Simulation summary

crystal	space group	case	functional	remark	result
RuAl	Pm-3m	randomly placed Pt atoms on Ru sites, 11.8 per 100 lattice sites, or 24% of the Ru sites	r2SCAN on PBEsol geometries	-	N(E_F) 0.48 states/(eV atom)
Al₃Ti	I4/mmm, #139	free-standing [110] nanowire (d = 0.47 nm), D0₂₂ structure, 6 atoms per repeat, Al₄Ti₂	RPBE on rescaled r2SCAN geometries	partly reconstructed from the ideal cut	broadened density of states at the Fermi level (E_F in the band gap) 0.0612 states/(eV atom)
Pd₂Al₃	P3̄m1, #164	unsupported 1.05-nm-thick nanosheet with (112̄0) faces, made, 5-layer slab	RPBE on rescaled r2SCAN geometries	-	N(E_F) 0.335 states/(eV atom)
CuAl₂	I4/mcm, #140	random substitution of aluminum by tantalum, 2.9 defects per 100 lattice sites, i.e. 4% of the Al sublattice	PBEsol	-	N(E_F) 0.34 states/(eV atom)
Al₃Hf	I4/mmm, #139	unsupported 0.66-nm-thick nanosheet with (001) faces, made, D0_22, 3-layer slab with Al termination on both sides	PBEsol on rescaled r2SCAN geometries	-	N(E_F) 0.519 states/(eV atom)
PtAl₂	Fm3̄m, #225	unsupported 1.46-nm-thick nanosheet with (110) faces, made, 7-layer slab	PBEsol + non-self-consistent spin-orbit coupling on rescaled r2SCAN geometries	-	N(E_F) 0.420 states/(eV atom)
IrAl	Pm3̄m, #221	unsupported 5.08-nm-thick nanosheet with (110) faces, made, 24-layer slab	PBEsol + non-self-consistent spin-orbit coupling on rescaled r2SCAN geometries	-	N(E_F) 0.209 states/(eV atom)
Cu₃Al	Pmmn, #59	free-standing [100] nanowire (d = 0.63 nm), repeat unit Al₃Cu₈ (11 atoms), axes chosen so that a is shorter than b	PBEsol on rescaled r2SCAN geometries	-	N(E_F) 0.546 states/(eV atom)
Ta₂N	P3̄m1, #164	unsupported 1.17-nm-thick nanosheet with (011̄1) faces, made, 15 atomic layers thick, Ta surface and N subsurface layers on each side, 0.18 Å apart before relaxation	RPBE on rescaled r2SCAN geometries	-	N(E_F) 0.621 states/(eV atom)
Mo₃Si	Pm3̄n, #223	unsupported 0.92-nm-thick nanosheet with (100) faces, made, 7 atomic planes, Mo/Si termination top and bottom	PBEsol on rescaled r2SCAN geometries	-	N(E_F) 0.711 states/(eV atom)
Ir	Fm-3m	randomly placed Sn atoms on Ir sites, 12.0 per 100 lattice sites	r2SCAN on PBEsol geometries	-	N(E_F) 0.83 states/(eV atom)
ZrSi₂	Cmcm, #63	unsupported 3.22-nm-thick nanosheet with (010) faces, made, 21 atomic layers thick, Si surface and Zr subsurface layers on each side, 2.14 Å apart before relaxation	PBEsol on rescaled r2SCAN geometries	-	N(E_F) 0.358 states/(eV atom)
Cu	Fm-3m	randomly placed Ta atoms on Cu sites, 12.0 per 100 lattice sites	LDA on PBEsol geometries	-	N(E_F) 0.45 states/(eV atom)
NiSi₂	Fm3̄m, #225	unsupported 1.24-nm-thick nanosheet with (111) faces, made, 12 atomic layers, Si termination top and bottom, bulk-truncated d_12(Si–Ni) = 0.78 Å, ordered N adatoms (8 nm⁻²) on the top face only	r2SCAN	the adsorbed layer is unstable against desorbing as molecules	N(E_F) per atom of the conductor 0.207 states/(eV atom)
Al	Fm3̄m, #225	random substitution of aluminum by zirconium, N_defects/N_sites = 2.9/100	r2SCAN on PBEsol geometries	-	N(E_F) 0.40 states/(eV atom)
WSi₂	I4/mmm, #139	unsupported 1.14-nm-thick nanosheet with (110) faces, made, 5 layers of atoms, upper face decorated with ordered hydrogen adatoms at an areal density of 5.6 nm⁻²	PBEsol + non-self-consistent spin-orbit coupling on rescaled r2SCAN geometries	-	N(E_F) per atom of the conductor 0.395 states/(eV atom)
HfN	Fm-3m	randomly placed Ru atoms on Hf sites, 12.0 per 100 lattice sites, or 24% of the Hf sites	r2SCAN on PBEsol geometries	not fully relaxed	N(E_F) 0.21 states/(eV atom)
TiSi	Pnma, #62	free-standing [001] nanowire (d = 1.06 nm), 30 atoms per unit cell, composition Ti₁₅Si₁₅	r2SCAN	magnetic here, unlike the bulk, perhaps spuriously; another spin state competes	N(E_F) 0.517 states/(eV atom)
TaC	Fm3̄m, #225	unsupported 0.63-nm-thick nanosheet with (110) faces, made, 4-layer slab	PBEsol on rescaled r2SCAN geometries	-	N(E_F) 0.337 states/(eV atom)
Al₃Y	P6₃/mmc, #194	random distribution of yttrium vacancies, 6.2 defects per 100 lattice sites, i.e. 25% of the Y sublattice	r2SCAN on PBEsol geometries	a cell changed shape, which a film might not allow	N(E_F) 0.33 states/(eV atom)
Pt₂Al₃	P3̄m1, #164	unsupported 1.48-nm-thick nanosheet with (011̄2) faces, made, 21-layer slab	r2SCAN	-	N(E_F) 0.295 states/(eV atom)
Re	P6₃/mmc, #194	free-standing [101̄0] nanowire (d = 0.77 nm), 15-atom repeat unit	PBEsol on rescaled r2SCAN geometries	-	N(E_F) 1.00 states/(eV atom)
TaP	I4₁md, #109	unsupported 0.57-nm-thick nanosheet with (001) faces, made, 4 atomic planes, different top and bottom terminations (top: Ta), ordered array of 9 F adatoms per nm² on the upper surface	r2SCAN	-	N(E_F) per atom of the conductor 0.516 states/(eV atom)
AuAl₂	Fm3̄m, #225	free-standing [110] nanowire (d = 1.16 nm), 25 atoms per unit cell, composition Al₁₆Au₉	PBEsol + non-self-consistent spin-orbit coupling on rescaled r2SCAN geometries	-	N(E_F) 0.397 states/(eV atom)
PtSi	Pnma, #62	free-standing [001] nanowire (d = 0.95 nm), 28 atoms per unit cell, composition Pt₁₄Si₁₄	PBEsol + non-self-consistent spin-orbit coupling on rescaled r2SCAN geometries	partly reconstructed from the ideal cut	broadened density of states at the Fermi level (E_F in the band gap) 0.235 states/(eV atom)
NiSi	Pnma, #62	random substitution of nickel by ruthenium, 3.1 defects per 100 lattice sites, i.e. 6% of the Ni sublattice	LDA on PBEsol geometries	-	N(E_F) 0.27 states/(eV atom)
OsAl	Pm3̄m, #221	free-standing [110] nanowire (d = 0.99 nm), 24 atoms per unit cell, composition Al₁₂Os₁₂	PBEsol + non-self-consistent spin-orbit coupling on rescaled r2SCAN geometries	partly reconstructed from the ideal cut	N(E_F) 0.263 states/(eV atom)
Co₂Si	Pnma, #62	atomic site-swapping disorder, Bragg–Williams order parameter 0.91, with 1 for perfect order and 0 for complete disorder, initialized ferromagnetically	LDA on PBEsol geometries	any ferromagnetism of this host is weak, and may not be real	N(E_F) 0.87 states/(eV atom); energy per atom relative to the perfect crystal 0.061 eV/atom
NiAl	Pm3̄m, #221	random substitution of aluminum by tantalum, 2.8 per 100 lattice sites, i.e. 6% of the Al sublattice, ferromagnetic initialization	PBEsol	-	N(E_F) 0.40 states/(eV atom)
TiSi₂	Fddd, #70	random substitution of silicon by indium, 11.9 defects per 100 lattice sites, i.e. 18% of the Si sublattice	PBEsol	-	N(E_F) 0.51 states/(eV atom)
Ti	P63/mmc	free-standing 0.93 nm thick (0001) film, 4 atomic layers	r2SCAN	the relaxation wasn't fully converged; magnetic here, unlike the bulk, perhaps spuriously; functionals differ widely on its moments	N(E_F) 0.825 states/(eV atom)
amorphous-phase Ru₃₆Mo₂₄N₄₀	-	formed by rapid cooling of the melt	LDA on PBEsol geometries	some light atoms bonded to each other; not fully relaxed; a learned potential made the glass	DOS at the Fermi level 0.59 states/(eV atom)